DFT results

With r2SCAN, we obtain for Ca2Pt4Ge3 [Cmce] an energy of formation of -0.83 eV per atom.
With r2SCAN, we obtain for La2CuScS5 [Pnma] a gap slope with pressure of -17.5 meV/GPa, a theoretical gap slope with log volume of 1.44 eV, a theoretical least direct gap slope with log volume of 1.44 eV and a hydrostatic bulk modulus of 82.3 GPa.
With r2SCAN, we obtain for RhPt4 [R-3m] a mean Bader charge (Rh) of 0.20 e and a mean Bader charge (Pt) of -0.05 e.
Calculations on As3AuIr4La2 [P-4m2, #115] with r2SCAN yield an electrons per atom (filled shells, Au 5d) of 9.5, a band centre from the Fermi level (filled shells, Au 5d) of -5.11 eV, an electrons per atom (filled shells, As 4s) of 1.5, a band centre from the Fermi level (filled shells, As 4s) of -12.39 eV, an electrons per atom (filled shells, As 4p) of 3.4 and a band centre from the Fermi level (filled shells, As 4p) of -4.99 eV.